We ran r2SCAN meta-GGA on Al1 Mg2 N4 Ta1 (#31) and found that its modulus of rigidity (G) is 72.1 GPa, its Young's modulus of elasticity is 187 GPa, its negative ratio of transverse to axial strain is 0.29, its density is 5.26 g/cm³, its bulk modulus (K) is 148 GPa and its Ranganathan–Ostoja-Starzewski anisotropy index is 0.27.

When NaClO₄·H₂O (#15) is calculated with HSE06 hybrid DFT, the calculated lowest direct bandgap is 7.59 eV and the calculated band gap including spin-orbit coupling is 7.57 eV.

We ran r2SCAN meta-GGA on Ba3Pt4In2 (C2/m) and found that its DOS at EF is 0.34 per eV per atom.

We ran r2SCAN meta-GGA on Au3 Nb2 (#139) and found that its real part ε1 of the complex permittivity for 633 nm light is -5.8 and its absorptive part ε2 of the complex permittivity for 633 nm light is 15.

We ran r2SCAN meta-GGA on Al1 Ba2 Ge1 (#38) and found that its Ge quadrupolar coupling magnitude is 14.7 MHz and its max. NQR freq. (Ge) is 2.36 MHz.

We ran r²SCAN+rVV10 on RbAgMgSe2 (Cmme) and found that its Vzz(Mg) is 0.95 ×10²¹ V/m², its EFG asymmetry (Mg) is 0.12, its Mg quadrupolar coupling magnitude is 4.58 MHz, its max. NQR freq. (Mg) is 1.37 MHz, its Vzz(Se) is 9.64 ×10²¹ V/m² and its EFG asymmetry (Se) is 0.64.

When Cu3Au5 (P4/mmm) is calculated with r2SCAN meta-GGA, the shortest Cu–Au distance is 2.68 Å.

We ran r²SCAN+rVV10 on Cl4 I2 Rb2 Se1 (#87) and found that its formation energy is -1.18 eV per atom.